According to r²SCAN+rVV10 with HSE06 band edges, Er on As's site in As2Se3 in C2/m (on the 4i site with 6 Se neighbours at a mean 2.68 Å, with the pure elements as reservoirs) (remark: the guest's 4f shell is frozen; not checked against measurements) has a defect formation energy with E<sub>F</sub> halfway between the VBM and CBM of -4.72 eV and a ground-state defect charge for E<sub>F</sub> − E<sub>V</sub> = E<sub>g</sub>/2 of 0.00 e. At the r²SCAN with HSE06 band edges level, a Pd interstitial defect (Pd<sub>i</sub>) in tetragonal lead titanate (atoms exchanged with reservoirs of the pure elements) (remark: a lower state may be missing; not checked against measurements) shows a defect formation energy with E<sub>F</sub> halfway between the VBM and CBM of 2.46 eV and a ground-state defect charge for E<sub>F</sub> − E<sub>V</sub> = E<sub>g</sub>/2 of 2 e. At the r²SCAN+rVV10 with HSE06 band edges level, N on Te's site in BiSbTe3 in P2/m (an ordered alloy, on the 2n site with 1 Sb + 2 Bi neighbours at a mean 3.04 Å, with the pure elements as reservoirs) (remark: an unsure finite-size correction; not checked against measurements) shows a defect formation energy with E<sub>F</sub> halfway between the VBM and CBM of 2.30 eV and a ground-state defect charge for E<sub>F</sub> − E<sub>V</sub> = E<sub>g</sub>/2 of -1 e. According to rev-vdW-DF2 with HSE06 band edges, Nb substituting for Sc (Nb<sub>Sc</sub>) in monoclinic ordered Sc<sub>0.125</sub>Al<sub>0.875</sub>N in Cm, monoclinic (atomically ordered alloy, each species in equilibrium with its pure elemental phase) (remark: not checked against measurements) has a defect formation energy with E<sub>F</sub> halfway between the VBM and CBM of 2.40 eV and a ground-state defect charge for E<sub>F</sub> − E<sub>V</sub> = E<sub>g</sub>/2 of 2 e. At the r²SCAN with HSE06 band edges level, Ir substituting for Al (Ir<sub>Al</sub>) in cubic ordered In<sub>0.25</sub>Al<sub>0.75</sub>P in P-43m, cubic (alloy with ordered site occupancies, growth conditions best suited to forming the defect, μ_Ir − μ_Ir(elemental) = -1.21 eV, μ_Al − μ_Al(elemental) = -0.86 eV) (remark: not checked against measurements) shows a defect formation energy with E<sub>F</sub> halfway between the VBM and CBM of 2.93 eV. At the r²SCAN+rVV10 with HSE06 band edges level, Ag substituting for Sb (Ag<sub>Sb</sub>) in orthorhombic antimony selenide in Pnma, orthorhombic (Wyckoff 4c, CN = 6 (Se), d<sub>avg</sub> = 2.95 Å, μ<sub>i</sub> = μ<sub>i</sub>(elemental phase)) (remark: a lower state may be missing; not checked against measurements) shows a defect formation energy with E<sub>F</sub> halfway between the VBM and CBM of 0.72 eV and a ground-state defect charge for E<sub>F</sub> − E<sub>V</sub> = E<sub>g</sub>/2 of -2 e. At the r²SCAN+rVV10 with HSE06 band edges level, a Co interstitial defect (Co<sub>i</sub>) in tetragonal ordered AlSb<sub>0.5</sub>As<sub>0.5</sub> in P-4m2, tetragonal (atomically ordered alloy, each species in equilibrium with its pure elemental phase) (remark: a lower state may be missing; not checked against measurements) shows a defect formation energy with E<sub>F</sub> halfway between the VBM and CBM of 1.21 eV and a ground-state defect charge for E<sub>F</sub> − E<sub>V</sub> = E<sub>g</sub>/2 of 1 e. According to rev-vdW-DF2 with HSE06 band edges, Hf substituting for Al (Hf<sub>Al</sub>) in tetragonal ordered Ga<sub>0.5</sub>Al<sub>0.5</sub>Sb in P-4m2, tetragonal (atomically ordered alloy, each species in equilibrium with its pure elemental phase) (remark: not checked against measurements) has a defect formation energy with E<sub>F</sub> halfway between the VBM and CBM of 1.57 eV and a ground-state defect charge for E<sub>F</sub> − E<sub>V</sub> = E<sub>g</sub>/2 of 1 e. According to rev-vdW-DF2 with HSE06 band edges, a Pd interstitial defect (Pd<sub>i</sub>) in luzonite-type Ga<sub>0.75</sub>Al<sub>0.25</sub>As (atomically ordered alloy, each species in equilibrium with its pure elemental phase) (remark: a lower state may be missing; not checked against measurements) has a defect formation energy with E<sub>F</sub> halfway between the VBM and CBM of 1.20 eV and a ground-state defect charge for E<sub>F</sub> − E<sub>V</sub> = E<sub>g</sub>/2 of 0.00 e. According to r²SCAN with HSE06 band edges, a Mn interstitial defect (Mn<sub>i</sub>) in alpha-aluminum fluoride in R-3c, rhombohedral (atoms exchanged with reservoirs of the pure elements) (remark: a lower state may be missing; an unsure finite-size correction; not checked against measurements) has a defect formation energy with E<sub>F</sub> halfway between the VBM and CBM of 0.61 eV and a ground-state defect charge for E<sub>F</sub> − E<sub>V</sub> = E<sub>g</sub>/2 of 2 e. At the rev-vdW-DF2 with HSE06 band edges level, a K interstitial defect (K<sub>i</sub>) in cubic ordered In<sub>0.25</sub>Al<sub>0.75</sub>As in P-43m, cubic (atomically ordered alloy, each species in equilibrium with its pure elemental phase) (remark: a lower state may be missing; not checked against measurements) shows a defect formation energy with E<sub>F</sub> halfway between the VBM and CBM of 2.21 eV and a ground-state defect charge for E<sub>F</sub> − E<sub>V</sub> = E<sub>g</sub>/2 of 1 e. At the rev-vdW-DF2 with HSE06 band edges level, Cl substituting for Se (Cl<sub>Se</sub>) in clausthalite (lead selenide) (atoms exchanged with reservoirs of the pure elements) (remark: not checked against measurements) shows a defect formation energy with E<sub>F</sub> halfway between the VBM and CBM of -0.88 eV and a ground-state defect charge for E<sub>F</sub> − E<sub>V</sub> = E<sub>g</sub>/2 of 1 e. At the HSE06 hybrid DFT level, K substituting for In (K<sub>In</sub>) in monoclinic ordered In<sub>0.125</sub>Al<sub>0.875</sub>N in Cm, monoclinic (atomically ordered alloy, each species in equilibrium with its pure elemental phase) (remark: not checked against measurements) shows a defect formation energy with E<sub>F</sub> halfway between the VBM and CBM of 5.72 eV, a ground-state defect charge for E<sub>F</sub> − E<sub>V</sub> = E<sub>g</sub>/2 of -1 e, a ΔE<sub>f</sub>(q = +2) with the Fermi energy at the VBM of 4.48 eV, a ΔE<sub>f</sub>(q = +1) with the Fermi energy at the VBM of 5.05 eV, a ΔE<sub>f</sub>(q = 0) with the Fermi energy at the VBM of 6.22 eV and a ΔE<sub>f</sub>(q = -1) with the Fermi energy at the VBM of 7.99 eV. According to rev-vdW-DF2 with HSE06 band edges, F substituting for Se (F<sub>Se</sub>) in cubic ordered Mg<sub>0.25</sub>Zn<sub>0.75</sub>Se in P-43m, cubic (atomically ordered alloy, each species in equilibrium with its pure elemental phase) (remark: not checked against measurements) has a defect formation energy with E<sub>F</sub> halfway between the VBM and CBM of -1.90 eV and a ground-state defect charge for E<sub>F</sub> − E<sub>V</sub> = E<sub>g</sub>/2 of 1 e. At the r²SCAN+rVV10 with HSE06 band edges level, vanadium substituting for Ga in gallium antimonide (GaSb) (atoms exchanged with reservoirs of the pure elements) (remark: an unsure finite-size correction; not checked against measurements) shows a defect formation energy with E<sub>F</sub> halfway between the VBM and CBM of 1.20 eV and a ground-state defect charge for E<sub>F</sub> − E<sub>V</sub> = E<sub>g</sub>/2 of 0.00 e. At the r²SCAN with HSE06 band edges level, Rh on Y's site in rhombohedral YOF in R-3m (with the pure elements as reservoirs) (remark: not checked against measurements) shows a defect formation energy with E<sub>F</sub> halfway between the VBM and CBM of 9.88 eV and a ground-state defect charge for E<sub>F</sub> − E<sub>V</sub> = E<sub>g</sub>/2 of -1 e.